Computed values

compound; space group; case; functional; remark; result
ZrSi2; Cmcm; Ni on Zr's site, rich limits set by the pure elements or spontaneous vacancies, ignoring other compounds; optB86b-vdW on r2SCAN geometries; not checked against measurements; "Ni impurity formation energy in the Zr-rich limit, referenced to bulk Ni 2.79 eV; Ni impurity formation energy in the Si-rich limit, referenced to bulk Ni 0.78 eV"
HfC (hafnium monocarbide); Fm-3m; Rh_i center; RPBE on r2SCAN geometries; "not checked against measurements; it pushes an atom of C off its site"; Rh defect formation energy (reference: elemental bulk Rh) 7.04 eV
WC; P-6m2; S trapped at a vacancy of C, S next to 6 W and 8 C, including the vacancy's formation, S taken from H2S with release of H2, removed C referred to the pure element; r²SCAN; not checked against measurements; "E_sol (no ZPE) 1.03 eV; ZPE-corrected solution energy 0.99 eV"
TaN (tantalum mononitride); P-62m; Ru_N center, rich limits from the elemental reference phases or the onset of spontaneous vacancy formation, neglecting secondary compound phases; r²SCAN; "not checked against measurements; may not be converged with the cell's size"; "Ru impurity formation energy in the Ta-rich limit, referenced to bulk Ru 5.23 eV; Ru impurity formation energy in the N-rich limit, referenced to bulk Ru 7.93 eV"
Ni_i in amorphous Y2O3; -; q = +3, EF = Eg/2 above the VBM, average of the lowest-energy sites of all cells; PBEsol on r2SCAN geometries; "not checked against measurements; a learned potential made the glass; the glass settled further in some cells"; "solution energy with respect to elemental bulk Ni 3.21 eV; formation energy with μ_Ni set to the energy of an isolated Ni atom -2.25 eV"
TaB2 (tantalum diboride); P6/mmm; Hf_Ta center; RPBE on r2SCAN geometries; not checked against measurements; solution energy of Hf relative to bulk Hf and bulk Ta -1.09 eV
Ir_i in amorphous AlN; -; q = 0, ensemble mean over amorphous models, lowest-energy site in each; HSE06 on r2SCAN geometries; "not checked against measurements; a learned potential made the glass"; formation energy with μ_Ir set to the energy of an isolated Ir atom -4.34 eV
Ir_i in amorphous Hf2Si2O5N2; -; q = +1, EF = Eg/2 above the VBM, average of the lowest-energy sites of all cells; HSE06 on r2SCAN geometries; "not checked against measurements; a learned potential made the glass"; formation energy with μ_Ir set to the energy of an isolated Ir atom -3.85 eV
NbC (niobium(IV) carbide); Fm-3m; Ga_i center; optB86b-vdW on r2SCAN geometries; "not checked against measurements; it pushes an atom of C off its site"; Ga defect formation energy (reference: elemental bulk Ga) 7.39 eV
Sn_i in amorphous HfO2; -; q = 0, ensemble mean over amorphous models, lowest-energy site in each; HSE06 on r2SCAN geometries; "not checked against measurements; a learned potential made the glass; the glass settled further in some cells"; formation energy with μ_Sn set to the energy of an isolated Sn atom -0.32 eV
TaSi2 (tantalum disilicide); P6222; La_Si center; RPBE on r2SCAN geometries; not checked against measurements; solution energy of La relative to bulk La and bulk Si 4.87 eV
RhAl (rhodium aluminide); Pm-3m; He_i center, preferred site, He(g) reference state; r2SCAN+rVV10 on rescaled r2SCAN geometries; not checked against measurements; "E_sol (no ZPE) 5.58 eV; ZPE-corrected solution energy (ZPE from r2SCAN) 5.70 eV"
interstitial Pt atom in organosilicate glass (SiCOH) with 25% CH2 bridges; -; q = +2, EF = Eg/2 above the VBM, average of the lowest-energy sites of all cells; HSE06 on r2SCAN geometries; "not checked against measurements; the glass is a bond-switching model"; formation energy with μ_Pt set to the energy of an isolated Pt atom 1.43 eV
HfN (hafnium mononitride); Fm-3m; Bi_N center, rich limits from the elemental reference phases or the onset of spontaneous vacancy formation, neglecting secondary compound phases; RPBE on r2SCAN geometries; not checked against measurements; "Bi impurity formation energy in the Hf-rich limit, referenced to bulk Bi 8.76 eV; Bi impurity formation energy in the N-rich limit, referenced to bulk Bi 9.52 eV"
Ni3Si (trinickel silicide); Pm-3m; one S atom captured by the Ni monovacancy, S coordinated by 11 Ni and 1 Si, one Si displaced from its site onto the Ni sublattice, vacancy formation energy included, S referenced to S2 gas and removed Ni to elemental Ni; PBEsol on rescaled r2SCAN geometries; not checked against measurements; "E_sol (no ZPE) 1.20 eV; ZPE-corrected solution energy (ZPE from r2SCAN) 1.22 eV"
one Ag atom dissolved in the fluorosilicate dielectric (SiOF) with 7% F; -; q = +1, EF = Eg/2 above the VBM, average of the lowest-energy sites of all cells; r2SCAN+rVV10 on r2SCAN geometries; "not checked against measurements; the glass is a bond-switching model"; "solution energy with respect to elemental bulk Ag 1.67 eV; formation energy with μ_Ag set to the energy of an isolated Ag atom -1.50 eV"
RuAl (ruthenium monoaluminide); Pm-3m; Sc_Ru center; optB86b-vdW on r2SCAN geometries; not checked against measurements; solution energy of Sc relative to bulk Sc and bulk Ru 0.24 eV
NbSi2 (niobium disilicide); P6222; Pt_Si center, rich limits from the elemental reference phases or the onset of spontaneous vacancy formation, neglecting secondary compound phases; optB86b-vdW on r2SCAN geometries; not checked against measurements; "Pt impurity formation energy in the Nb-rich limit, referenced to bulk Pt -0.02 eV; Pt impurity formation energy in the Si-rich limit, referenced to bulk Pt 0.78 eV"
MoSi2 (moly disilicide); I4/mmm; Fe_Mo center; optB86b-vdW on r2SCAN geometries; "not checked against measurements; may not be converged with the cell's size"; solution energy of Fe relative to bulk Fe and bulk Mo 1.35 eV
an extra W atom in phosphosilicate glass with one P to eight Si; -; charge +3, Fermi level at mid-gap, mean over cells' lowest sites; PBEsol on r2SCAN geometries; "not checked against measurements; the glass is a bond-switching model; this method may prefer other sites"; "solution energy with respect to elemental bulk W 8.18 eV; formation energy with μ_W set to the energy of an isolated W atom -0.97 eV"
Ti2AlC; P63/mmc; interstitial Li; RPBE on r2SCAN geometries; "not checked against measurements; a structure wasn't relaxed in its final electronic state"; Li defect formation energy (reference: elemental bulk Li) 1.11 eV
Rh_i in amorphous Ta3N5; -; q = -1, EF = Eg/2 above the VBM, average of the lowest-energy sites of all cells; PBEsol on r2SCAN geometries; "not checked against measurements; a learned potential made the glass; charge or spin leaves the guest in some cells"; "solution energy with respect to elemental bulk Rh 0.36 eV; formation energy with μ_Rh set to the energy of an isolated Rh atom -6.31 eV"
Mo3Si (trimolybdenum silicide); Pm-3n; Ga_Mo center, rich limits from the elemental reference phases or the onset of spontaneous vacancy formation, neglecting secondary compound phases; r²SCAN; not checked against measurements; "Ga impurity formation energy in the Mo-rich limit, referenced to bulk Ga 1.80 eV; Ga impurity formation energy in the Si-rich limit, referenced to bulk Ga 1.36 eV"
TiSi2 (titanium disilicide); Cmcm; Fe_Si center, most stable of the symmetry-inequivalent sites; optB86b-vdW on r2SCAN geometries; not checked against measurements; solution energy of Fe relative to bulk Fe and bulk Si 0.63 eV
CoAl (cobalt monoaluminide); Pm-3m; P_i center, ground-state site, P source: PH3, by-product: H2; PBEsol on rescaled r2SCAN geometries; "not checked against measurements; run without spin, though r2SCAN would give the crystal moments; the small cell strains the interstitial, raising its energy"; "E_sol (no ZPE) 5.39 eV; ZPE-corrected solution energy (ZPE from r2SCAN) 5.24 eV"
Ru-Ti compound RuTi; Pm-3m; Si_Ru center; r²SCAN; not checked against measurements; solution energy of Si relative to bulk Si and bulk Ru 1.07 eV
W2C (tungsten semicarbide); P-31m; Ga_W center; optB86b-vdW on r2SCAN geometries; not checked against measurements; solution energy of Ga relative to bulk Ga and bulk W 1.71 eV
Os-Al compound OsAl; Pm-3m; In_Os center, rich limits from the elemental reference phases or the onset of spontaneous vacancy formation, neglecting secondary compound phases; RPBE on r2SCAN geometries; not checked against measurements; "In impurity formation energy in the Os-rich limit, referenced to bulk In 1.34 eV; In impurity formation energy in the Al-rich limit, referenced to bulk In 0.62 eV"
Au; Fm-3m; N trapped at a vacancy, N next to 3 Au, including the vacancy's formation, N taken from N2 gas; r²SCAN; not checked against measurements; "E_sol (no ZPE) 4.18 eV; ZPE-corrected solution energy 4.17 eV"
Ni2Al3; P-3m1; P trapped at a vacancy of Al, the lowest of the inequivalent Al sites, P next to 5 Ni and 6 Al, including the vacancy's formation, P taken from P2 gas, removed Al referred to the pure element; r2SCAN+rVV10 on rescaled r2SCAN geometries; not checked against measurements; "E_sol (no ZPE) -0.70 eV; ZPE-corrected solution energy (ZPE from r2SCAN) -0.68 eV"
an extra W atom in amorphous Si2N2O; -; charge +3, Fermi level at mid-gap, mean over cells' lowest sites; PBEsol on r2SCAN geometries; "not checked against measurements; a learned potential made the glass; the guest binds to a flaw of the glass in some cells; this method may prefer other sites"; "solution energy with respect to elemental bulk W 6.86 eV; formation energy with μ_W set to the energy of an isolated W atom -2.28 eV"
non-crystalline Ga2O3; -; one N2 molecule, energetically preferred site in one glass model, centered 0.77 Å from the nearest atom of the unperturbed network, closest approach N–O at 2.48 Å; r2SCAN+rVV10; "not checked against measurements; a learned potential made the glass; bonds of the glass change"; "solution energy E_sol (gas-phase reference, negative = bound) 0.87 eV; zero-point energy (ZPE) contribution to the energy of solution 0.06 eV"